First-principles data

* MgCdTe2 (I-42d): PBEsol relative energy E_rel (reference: Cm structure) -2.10 meV per atom